We ran DFT-r2SCAN on the (101) surface of KSrVO4 (Pnma) and found that its surface energy is 0.57 J/m².

When an ordered Hf₀.₅Zr₀.₅Mo₂(311) slab (F-43m, cubic) is calculated with DFT-r2SCAN (remark: on the first side of (311), with the saddle 0.53 eV below the gas), the barrier to splitting gaseous H2 in r2SCAN is 0 eV.

We ran DFT-r2SCAN on Zr₆ON₅ (P6₃/mcm, hexagonal) and found that its shear modulus is 122 GPa and its Young's modulus is 313 GPa.

When a CrScSr₂AsO₃(001) slab (P4/nmm, tetragonal) is calculated with the study of adsorption in HSE06+D4 (starting from r2SCAN's structures), the adsorption energy of CO by HSE06+D4 is -0.77 eV.

We ran r2SCAN+rVV10 on Y₅PS₄ (I4/m, tetragonal) and found that its volume is 21.3 Å³ per atom.

We ran r2SCAN+rVV10 on NdCsS₂ (P6₃/mmc, hexagonal) and found that its volume is 30.8 Å³ per atom.

We ran r2SCAN+U on a TiMnBa₂O₆(01-12) slab (R-3m, rhombohedral) (on: cation) and found that its adsorption energy of NH3 on a metal or metalloid ion is -1.06 eV.

We ran r2SCAN+rVV10 on MnAg₃F₇ (Cm, monoclinic) and found that its formation energy is -1.90 eV per atom.

When LiScBr4 (P2/m) is calculated with r2SCAN+rVV10, the volume is 26.5 Å³ per atom.

We ran DFT-r2SCAN on δ′-SrSiO3 (P21/c) and found that its depth of the self-trapped hole's level is 2.68 eV and its hole self-trapping energy is 1.01 eV.

When AuPt₄Mg (Cmmm, orthorhombic) is calculated with DFT-r2SCAN, the volume is 15.6 Å³ per atom.

We ran DFT-r2SCAN on the (20-1) surface of RbHf5Te8 (C2/m) and found that its surface energy is 0.20 J/m².

When SnIn₂CdO₆ (R3, rhombohedral) is calculated with DFT-r2SCAN, the shear modulus is 60 GPa and the Young's modulus is 160 GPa.

When Pt₃La₂Si (Pmm2, orthorhombic) (face: (1 0 1)) is calculated with DFT-r2SCAN, the mean surface energy of the equilibrium shape is 1.06 J/m², the flatness of the equilibrium shape is 1.15, the elongation of the equilibrium shape is 1.03, the sphericity of the equilibrium shape is 0.92, the formation energy of a 5 nm particle is -1.012 eV per atom and the share of the equilibrium shape on {101} is 3 %.

When an In₃AuPd₅(21-30) slab (P6₃/mcm, hexagonal) is calculated with DFT-r2SCAN, the work function is 4.50 eV.

We ran DFT-r2SCAN on Y₅S₆ (C2/m, monoclinic) and found that its volume is 22.9 Å³ per atom.